When a Ga atom (bonded to 4 O; 3.63 Å from the defect) at interstitial H (charge -1; as H on metal; nearest metals In at 1.8 Å, In at 2.8 Å, Ga at 3.0 Å, Zn at 3.2 Å and In at 3.3 Å) in amorphous InGaZnO4 of low density (5.24 g/cm³) is calculated with LAK on r2SCAN geometries (remark: such values missed their lab check; a learned potential made the glass; usually not the lowest form at this charge; includes a lasting rearrangement of the glass), the C_Q (e²qQ/h) of ⁷¹Ga is -13.8 MHz. We ran PBEsol ΔSCF on r2SCAN+rVV10 geometries on a Si atom (in C6H16NSi; bonded to 2 H and N, and to 3 Mo of the surface) of reacted SiH3(NiPr2) (split into C6H16NSi (on Mo) and H (on Mo)) on bare Mo(110) slab (surface coverage 0.89 nm⁻²) (remark: its lab check passed, but had no case like this; other products may be lower) and found that its Fermi-referenced Si 2p3/2 XPS binding energy calibrated to a single measured peak is 100.01 eV. When AsH<sub>3</sub> adsorbed on the clean NiSi(010) surface, indexed in the Pnma setting with b shortest (associative (non-dissociative) adsorption at 0.89 nm⁻²) is calculated with vdW-DF2 (remark: the thin slab distorts; the surface is metastable, as it has a lower form; at best metastable, as a reacted form is lower in r2SCAN+rVV10), the d<sub>min</sub>(As_ads-Ni_surf) is 2.51 Å. When the H<sub>i</sub>–Sr<sub>Hf</sub> pair in baddeleyite-type hafnium oxide (total magnetic moment 1 μB for q = +2 and 0 μB for q = +1, metastable configuration at q = +1) is calculated with HISS + one-dimensional multiphonon theory with HSE06 coupling (remark: the host also self-traps holes; from an extrapolated curve; such values missed their lab check badly, and real capture can be far faster), the direct MPE hole capture cross section at room temperature (initial charge +1) is 4.1e-17 cm². We ran DD-PBE0 on HSE06 geometries on the F<sub>i</sub>–C<sub>Si</sub> pair in diamond cubic silicon [Fd-3m, cubic] (charge 0, spin 1/2, about Cs symmetry, nucleus: Si with 4 Si at 2.35 to 2.41 Å, 4.17 Å from the atom with the most spin, mean of 2 alike) (remark: this charge is never the stable one; probably depends on the cell's size; the isotropic part lacks core polarization) and found that its isotropic hyperfine interaction with the ²⁹Si nucleus is -28.2 MHz and its ²⁹Si anisotropic HFCC A<sub>aniso</sub> (A∥ = A<sub>iso</sub> + 2A_aniso) is -0.28 MHz. When the aqueous cleavage of the Si-Si bond of SiH(OH)-SiH2 in the ring SiH(OH)(SiH2)3 (a cluster model of amorphous silicon) by OH⁻ (3 additional explicit water molecules, 1 M etchant, associative mechanism) is calculated with PBE0-D3(BJ)/SMD//B3LYP-D4 (remark: this method missed its lab check; the change with temperature is unreliable), the log10(k<sub>Eyring</sub>/s⁻¹) per bond at 80 °C with 1 mol/L etchant is 4.3. We ran r2SCAN ΔSCF on r2SCAN+rVV10 geometries on an O atom (bonded to C and Hf; accepting an H bond from O; one of 2 alike) of intact adsorbed Hf(OMe)4 on Al<sub>2</sub>O<sub>3</sub> (amorphous, 7.2 surface OH per nm²) (surface coverage 0.90 nm⁻²) (remark: its lab check passed, but had no case like this; one small patch, and a learned potential made the glass; the surface is metastable, as it has a lower form; partly dissociated, with a bond stretched by over 18%; a bond of the surface opens) and found that its O 1s XPS peak position on a binding-energy scale zeroed at the adsorbate-free surface's vacuum level and calibrated with one measured line is 535.79 eV, its XPS chemical shift of O 1s from the substrate component is -0.24 eV, its ΔBE_initial(O 1s) vs. substrate peak is -0.19 eV and its final-state component of the O 1s CLS (referenced to the substrate line) is -0.05 eV. We ran r2SCAN molecular dynamics on the recoil ejection of HCl from the surface of α-cristobalite SiO2(101) with 4.9 single silanols per nm², then modified (added HCl: 3.7 per nm²) (kick along the outward normal to the group HCl as a whole, which has no covalent bonds to the surface and whose Cl is outermost, 1.63 nm² cell at 0 K, one trajectory after a recoil of 0.7592 eV) and found that its HCl height at 26.8 fs relative to its initial position is 0.520 Å, its HCl height at 55.3 fs relative to its initial position is 1.02 Å, its HCl height at 86.8 fs relative to its initial position is 1.51 Å, its HCl height at 124.3 fs relative to its initial position is 2 Å, its HCl height at 169.3 fs relative to its initial position is 2.51 Å and its HCl height at 221.8 fs relative to its initial position is 3 Å. When a periodically ordered alloy containing 1 Si_Ge per 2 Ge lattice sites in germanium [Fd-3m, cubic] (F-43m GeSi cell, zero net charge, (111)[11-2] shear deformation with all other strains free to relax) is calculated with HSE06 on r2SCAN geometries (remark: not checked against measurements; a rough estimate, from a coarse k-mesh; earlier instabilities weren't tested), the theoretical strength in shear τ<sub>th</sub> (estimated at the strain of the r²SCAN stress peak) is 7.82 GPa. When the Co/Si-terminated CoSi(100) slab with Hf substituted for one of its top-layer Si atoms is calculated with rev-vdW-DF2 (remark: this method missed its lab check on pure metals; the clean slab may be magnetic), the formation energy of substitutional Hf on the Si site (referenced to the elemental solids) is 0.15 eV. We ran scalar-relativistic r2SCAN on an isolated neutral C–Cd atom pair (most stable electronic state found) and found that its energy of the HOMO with the atoms 0.45 Å apart is -5.18 eV, its energy of the HOMO with the atoms 0.5 Å apart is -4.57 eV, its energy of the HOMO with the atoms 0.6 Å apart is -5.67 eV, its energy of the HOMO with the atoms 0.7 Å apart is -5.64 eV, its energy of the HOMO with the atoms 0.8 Å apart is -5.74 eV and its energy of the HOMO with the atoms 0.9 Å apart is -5.90 eV. We ran r2SCAN-D4/SMD//B3LYP-D4 on the aqueous cleavage of the Si-O bond of Si(CH3)(OH)2-OSiH3 (a cluster model of a low-k organosilicate) by water (helped by ethylenediamine) (3 further explicit waters, etchant at 1 mol/L, associative path) (remark: this method missed its lab check) and found that its activation free energy at 25 °C (largest rise from the reactants or any earlier minimum) is 61.7 kJ/mol and its log10(k<sub>Eyring</sub>/s⁻¹) per bond at 25 °C with 1 mol/L etchant is 2.0. When interstitial O in Al3Nb [I4/mmm] (D022 structure) is calculated with RPBE (remark: not checked against measurements), the E<sub>f</sub> − E<sub>f</sub>,min for O sites, Al-rich limit bounded by zero native defect formation energy is 1.85 eV, the E<sub>f</sub> − E<sub>f</sub>,min for O sites, Nb-rich limit bounded by zero native defect formation energy is 0.00 eV and the ΔE<sub>f</sub> relative to the most stable O site (midpoint chemical potentials) is 0.42 eV. When Hf<sub>0.5</sub>Zr<sub>0.5</sub>O<sub>2</sub> with the monoclinic P21/c structure, Ca acceptors on 3.12% of the cation sublattice, O-site vacancies (1.56%) providing charge compensation (in-plane lattice fixed to the polar phase's (111) plane at +2% biaxial strain, most stable orientation of this phase, one Zr<sub>16</sub>Hf<sub>15</sub>CaO<sub>63</sub> special quasirandom structure) is calculated with r2SCAN meta-GGA (remark: not checked against measurements), the energy above the polar Pca2_1 film is -10.8 meV per formula unit. When the gas-phase electron–InBr<sub>2</sub>I collision process yielding the InBrI⁺ fragment ion, a neutral Br atom and 2 free electrons is calculated with PBE0-D3(BJ)//ωB97X-D3(BJ) (remark: not checked against measurements), the minimum energy thermochemically required for the reaction at 0 K is 10.70 eV. When the gas-phase dissociative electron attachment e⁻ + GaH3(PH3) → GaH3⁻ + PH3 is calculated with ωB97M-V//ωB97X-D3(BJ) (remark: not checked against measurements), the minimum energy thermochemically required for the reaction at 0 K is 0.18 eV. We ran HSE06 on r2SCAN geometries on a Ga atom (bonded to 4 O at 1.81 to 1.92 Å) in amorphous indium gallium zinc oxide with an atomic ratio of In:Ga:Zn = 5:1:3 (defect-free, melt-quenched sample 3) (remark: such values missed their lab check; a learned potential made the glass) and found that its C_Q (e²qQ/h) of ⁷¹Ga is 18.1 MHz. When the band of the Ru-O stretch of O bonded to Mo and Ru (one mode per cell) at the reacting site after the step MoO2Cl2 → MoOCl2* + O* on bare ruthenium (0001) substrate (slab model with a cell area of 1.0 nm²) is calculated with DFT (PBEsol) (remark: the product may have lower forms), the ⟨d⟩ of the stretching bonds is 2.075 Å. We ran r2SCAN meta-GGA on Ca and Ge co-doped wurtzite AlN (12.5% and 12.5% of cation sites, respectively) (0 GPa, one Al<sub>36</sub>Ca<sub>6</sub>Ge<sub>6</sub>N<sub>48</sub> quasirandom supercell, lowest of the unconstrained ferroelectric switching paths found, 48 formula units) (remark: not checked against measurements) and found that its barrier height for polarization switching is 63.3 meV per formula unit. When tungsten disilicide [I4/mmm, tetragonal] (C11b lattice, tensile axis [001], 4 GPa isotropic pressure maintained, all other σ<sub>ij</sub> relaxed, σ and ε taken from the pressurized state) is calculated with r2SCAN meta-GGA, the volumetric strain at a tensile strain of 1% is 0.6 %, the volumetric strain at a tensile strain of 2.5% is 1.6 %, the volumetric strain at a tensile strain of 5% is 3.2 % and the volumetric strain at a tensile strain of 7.5% is 4.8 %. We ran DFT (PBEsol) on the band of the umbrella of NH3 bonded to Ga (3 modes per cell) on GaN(0001), with NH2 on three in four of the top Ga atoms and NH3 on the rest (1.0 nm² cell) (remark: not checked against measurements; the slab has an unscreened polarization field; rough, from few k-points) and found that its IR intensity per cell summed over both in-plane directions is 15 km/mol. We ran r2SCAN with HSE06 band edges on Ta<sub>Hf</sub> in ordered Hf<sub>0.5</sub>Zr<sub>0.5</sub>O<sub>2</sub> [P-1, triclinic] (ordered alloy, under the most favorable growth conditions for the defect, Δμ_Ta = -0.09 eV and Δμ_Hf = -2.83 eV relative to the elemental phases) (remark: not checked against measurements) and found that its defect formation energy ΔH<sub>D</sub>,q (q = +1, E<sub>F</sub> = E<sub>V</sub>) is -3.89 eV, its defect formation energy ΔH<sub>D</sub>,q (q = 0, E<sub>F</sub> = E<sub>V</sub>) is 0.61 eV, its defect formation energy ΔH<sub>D</sub>,q (q = -1, E<sub>F</sub> = E<sub>V</sub>) is 5.49 eV, its defect formation energy ΔH<sub>D</sub>,q (q = -3, E<sub>F</sub> = E<sub>V</sub>) is 16.35 eV and its defect formation energy at mid-gap is -1.20 eV. We ran PBE0-D3(BJ)//ωB97X-D3(BJ) on the CrOI<sub>2</sub> + O⁺ + 2e⁻ channel in the electron ionization of gas-phase CrO<sub>2</sub>I<sub>2</sub> (remark: not checked against measurements; the double hybrid and the other functionals disagree) and found that its minimum energy thermochemically required for the reaction at 0 K is 17.56 eV. When Al(CH<sub>3</sub>)_ads → Al_ads + CH<sub>3</sub>_ads on Al/Sc-terminated Al<sub>3</sub>Sc(111) is calculated with harmonic transition-state theory on RPBE//rev-vdW-DF2 (remark: a stray imaginary mode, so a lower structure may lie near), the 200 °C forward rate constant, log10(k/s⁻¹) is -0.9, the 300 °C forward rate constant, log10(k/s⁻¹) is 1.6, the 400 °C forward rate constant, log10(k/s⁻¹) is 3.3 and the log10 of the reverse rate constant in s⁻¹ at 300 °C, per site at unit coverages is 7.2. We ran r2SCAN-D4//ωB97X-D3(BJ) on the gas-phase dissociation Ir(hfac)(C2H4) → Ir(C2H4) + hfac (hfac: hexafluoroacetylacetonato) (remark: not checked against measurements) and found that its 0 K bond dissociation energy is 4.12 eV. We ran ωB97M-V/SMD//B3LYP-D4 on the aqueous cleavage of the Si-C bond of Si(OH)3-CH2Cl (a cluster model of a low-k film, as made or after a plasma) by F⁻ (3 additional explicit water molecules, 1 M etchant, associative mechanism) (remark: this method missed its lab check) and found that its activation free energy at 25 °C (largest rise from the reactants or any earlier minimum) is 124.6 kJ/mol, its log10(k<sub>Eyring</sub>/s⁻¹) per bond at 25 °C with 1 mol/L etchant is -9.0 and its base-10 logarithm of the second-order rate constant per bond in L/(mol·s) from the Eyring equation at 25 °C and infinite dilution is -9.0. When the aqueous cleavage of the Ge-Ge bond of GeH2F-GeH3 (a cluster model of germanium) by F⁻ (3 further explicit waters, etchant at 1 mol/L, direct path with no adduct) is calculated with ωB97M-V/SMD//B3LYP-D4 (remark: this method missed its lab check; ωB97M-V's barriers for Ge and SiGe are far above those from measured etch rates), the ΔE‡_elec(gas) contribution to ΔG‡ (25 °C) is -20.4 kJ/mol, the implicit solvation contribution to the free energy barrier at 25 °C is 86.3 kJ/mol, the zero-point component ΔE<sub>ZPE</sub> of the Gibbs activation energy at 25 °C is -0.1 kJ/mol, the thermal enthalpy term ΔH‡_therm of the Gibbs energy of activation at 25 °C is -4.9 kJ/mol and the entropy term (-TΔS) of the free energy barrier at 25 °C is 65.8 kJ/mol. When the reaction W(CH3)Cl5* + H* → WCl5* + CH4* on W(110) is calculated with rev-vdW-DF2 (remark: this method puts whole depositions too far uphill), the ΔE<sub>r</sub> (each adsorbed species calculated separately) is -2.44 eV. When Cr (single atom) / free-standing pristine 1L 1H-MoS<sub>2</sub> (at its adsorption site) is calculated with r2SCAN+rVV10 (remark: this method missed its lab check), the out-of-plane distance from the center plane of the sheet is 3.09 Å. We ran r2SCAN+rVV10 on a shorted FeCAP made of (001)-oriented Pca21 ZrO<sub>2</sub> and (100)-oriented, oxygen-terminated IrO<sub>2</sub> electrodes (8 cation planes thick, rutile IrO2 strained to fit the film, single domain, polarization counted from cubic fluorite, polarity named as it started, planes counted from the interface that the polarization points away from) (remark: not checked against measurements; the film didn't stay uniform, so its phase and any polarization are only the starting ones; an electrode reconstructed; an interface reacted) and found that its N(E<sub>F</sub>) in cation plane 7 is 0.0021 per eV per cation and its N(E<sub>F</sub>) in cation plane 8 is 0.036 per eV per cation. We ran ωB97M-V//ωB97X-D3(BJ) on gaseous TeH(CF3) (name: hydrido(trifluoromethyl)tellurium) and found that its Te(5p) character of the attached electron's orbital at the anion's equilibrium geometry is 57 %, its C(2s) character of the attached electron's orbital at the anion's equilibrium geometry is 16 %, its C(2p) character of the attached electron's orbital at the anion's equilibrium geometry is 12 %, its F(2p) character of the attached electron's orbital at the anion's equilibrium geometry is 7 %, its excess-electron MO fraction outside the free atoms' occupied AO shells (optimized anion) is 7 % and its RMS orbital radius of the additional electron in the relaxed negative ion is 2.1 Å. When a Si atom (in Cl3Si; bonded to 3 Cl, and to Si of the surface) of reacted SiCl4 (split into Cl3Si (on Si and Ti) and Cl (on Ti)) on bare C54-phase TiSi<sub>2</sub>(001) (surface coverage 0.64 nm⁻²) is calculated with r2SCAN+rVV10 (remark: the thin slab distorts; the surface is metastable, as it has a lower form; other products may be lower), the shortest Si–Cl bond length is 2.05 Å, the max. Si-Cl bond distance is 2.15 Å, the d(Si–Si) to the surface is 2.29 Å and the height h above the top non-H atom of the adsorbate-free slab is 2.3 Å.